Cd3SSe2 [I-4m2], (100) face, 8.6 Å thin film by r2SCAN+D3(BJ) (remark: doubtful: it includes the strain energy of another functional's geometry) → surface energy per unit area 0.49 J m⁻²
FeSi-type RuSi, (001) face, 9.4 Å thin film by MACE-MPA-0 (machine-learned potential) → surface energy per unit area 2.05 J m⁻²
PtNiGeSi [P4mm], (110) face, 4.8 Å thin film by revPBE (remark: doubtful: it includes the strain energy of another functional's geometry) → surface energy per unit area 0.69 J m⁻²
CuCrSe2 [R3m], (11-20) face, 3.6 Å thin film by MACE-MPA-0 (machine-learned potential) → surface energy per unit area 0.34 J m⁻²
YInN2 [I41/amd], (001) face, 11.6 Å thin film by GGA-PBE (remark: doubtful: it includes the strain energy of another functional's geometry) → surface energy per unit area 0.86 J m⁻²
chromatite (CaCrO4), (110) face, 10.4 Å thin film by MS2 (remark: doubtful: it includes the strain energy of another functional's geometry) → surface energy per unit area 0.49 J m⁻²
Ta2O5 [Cmmm], (010) surface, 6.6 Å film by WC (remark: doubtful: it includes the strain energy of another functional's geometry) → surface energy per unit area 0.81 J m⁻²
GaSb-I, (110) face, 10.8 Å thin film by GGA-PBE (remark: doubtful: it includes the strain energy of another functional's geometry) → surface energy per unit area 0.45 J m⁻²
zinc-blende AlN, (110) face, 12.4 Å thin film by GGA-PBE → surface energy per unit area 2.22 J m⁻²
ordered AlAs0.5P0.5 [P3m1], (11-20) face, 5.9 Å thin film by rSCAN (remark: doubtful: it includes the strain energy of another functional's geometry) → surface energy per unit area 0.89 J m⁻²
Pb2SSe [R-3m], (11-20) surface, 4.2 Å film by GGA-PBE (remark: doubtful: it includes the strain energy of another functional's geometry) → surface energy per unit area 0.17 J m⁻²
alpha-TiO, (100) face, 9.7 Å thin film by rev-vdW-DF2 (remark: doubtful: it includes the strain energy of another functional's geometry) → surface energy per unit area 2.57 J m⁻²
Cu4Zn [I4/m], (110) face, 12.3 Å thin film by revPBE (remark: doubtful: it includes the strain energy of another functional's geometry) → surface energy per unit area 1.80 J m⁻²
Zr2CN [P4/mmm], (110) face, 4.6 Å thin film by GGA-PBEsol → surface energy per unit area 1.81 J m⁻²
SrPd2As2 [P4/nmm], (100) surface, 6.7 Å film by GGA-PBE → surface energy per unit area 0.74 J m⁻²
ordered Cd0.4Zn0.6S0.8Se0.2 [R3m], (11-20) face, 7.9 Å thin film by DFT-LDA (remark: doubtful: it includes the strain energy of another functional's geometry) → surface energy per unit area 0.51 J m⁻²
D019 WCo3, (0001) face, 4.0 Å thin film by EAM (force field) → surface energy per unit area 1.79 J m⁻²
hexagonal close-packed Ru, (10-10) face, 18.8 Å thin film by GGA-PBE → surface energy per unit area 2.99 J m⁻²
β-Ga2Se3 [Cc], (010) face, 5.8 Å thin film by SevenNet-0 (machine-learned potential) → surface energy per unit area 0.23 J m⁻²
Ta5NbN6 [P-62m], (10-10) surface, 13.5 Å film by GGA-PBE (remark: doubtful: it includes the strain energy of another functional's geometry) → surface energy per unit area 3.25 J m⁻²
NiFe [C2/m], (001) face, 17.0 Å thin film by r²SCAN (remark: doubtful: it includes the strain energy of another functional's geometry) → surface energy per unit area 2.47 J m⁻²
PdNi2 [P-3m1], (10-10) surface, 11.4 Å film by revPBE (remark: doubtful: it includes the strain energy of another functional's geometry) → surface energy per unit area 1.56 J m⁻²
WGeSi [I4mm], (100) face, 9.8 Å thin film by r2SCAN+SOC (remark: doubtful: it includes the strain energy of another functional's geometry) → surface energy per unit area 2.42 J m⁻²
In [I4/mmm], (001) surface, 11.3 Å film by PET-OMat-S (machine-learned potential) → surface energy per unit area 0.37 J m⁻²; vs lab value: In (I4/mmm): mean surface energy = 0.63 J/m² (generally measured just below melting point)